DFT results

| Crystal | Symmetry | System | Theory | Remark | Result |
|---|---|---|---|---|---|
| a-SiO2 (4.1 OH/nm²) | - | band of the rock of CH3 bonded to N (mixed with the antisymmetric deformation of CH3 bonded to N; the highest in wavenumber of 6 such; one mode per cell) at the reacting site after the step O-H* + SiMe2(NMe2)2 → O-SiMe(NMe2)2* + CH4, A_cell = 1.5 nm² | rev-vdW-DF2 | not checked against measurements; one small patch, and a learned potential made the glass; the product may have lower forms | infrared intensity (per cell, field normal to the surface) 5.5 km/mol |
| orthorhombic ZrAl | Cmcm | Zr vacancy | r2SCAN meta-GGA | this method missed its lab check on diffusion in compounds; its lowest form is Al vacancy plus Al on Zr's site; uses lower magnetic states in which it wasn't relaxed | effective formation energy (stoichiometric crystal at 300 °C) 2.95 eV |
| the gas-phase reaction HfCl4 + Si(CH3)(OSiH3)3 → Hf(CH3)Cl3 + SiCl(OSiH3)3 | - | second reactant: a molecular model of a methyl; surface modeled: a low-k organosilicate | ωB97X-D3(BJ) | another of the model's groups binds in the highest saddle, which may lie too low | activation entropy at 298 K and 1 bar (from separated reactants, singlet path) -212.6 J/(mol K); zero-point contribution to the activation enthalpy (from separated reactants, singlet path) 4.8 kJ/mol |
| CsCl-type ScPd | - | crystal structure from r2SCAN | LAK | - | ballistic conductance per area (across the (001) plane) 0.841 ×10¹⁵ S/m²; ballistic conductance per area (across the (110) plane) 0.962 ×10¹⁵ S/m²; ballistic conductance per area (across the (111) plane) 1.02 ×10¹⁵ S/m² |
| lone silver atom on a free-standing one-layer 1H-MoS2 membrane with one vacant S column (two S atoms missing) | - | - | HSE06+rVV10 on r²SCAN+rVV10 geometries | not checked against measurements | barrier to pass through the sheet from where it lands 4.00 eV |
| wurtzite AlN alloyed with Mg and V at 33.3% and 16.7% of the cation sites, respectively | - | 0 GPa, Al24Mg16V8N48 quasirandom supercell, single configuration, one polar domain | r2SCAN meta-GGA | not checked against measurements; functionals disagree widely | piezoelectric constant e33 1.98 C/m² |
| gas-phase reaction Co(CO)2(NO)(py) → Co(CO)(NO)(py) + CO | - | py: pyridine | a collision-limit estimate on ωB97M(2)//PBE0-D3(BJ) | not checked against measurements; the functionals disagree widely | log10 of an upper bound on the high-pressure rate constant in s⁻¹ (200 °C) -2.1; log10 of an upper bound on the high-pressure rate constant in s⁻¹ (300 °C) 1.5; log10 of an upper bound on the high-pressure rate constant in s⁻¹ (400 °C) 3.9 |
| hydrogenated amorphous silicon carbonitride (SiCN:H) with 39% H (modelled as Si36N22C28H54) | - | reaction Si-C + HF → Si-F + H-C of one molecule with one Si-C bond, at one 1.85 Å bond picked as typical, with the attacked Si bonded to 1 H, 1 N and 2 C, and the leaving C to 1 H and 3 Si at angles of 106°, 110° and 116° to the bond | r²SCAN+rVV10 | this method missed its lab check on reaction energies; the glass is a bond-switching model | reaction energy (from the free gas and the empty glass, negative if favourable) 0.14 eV |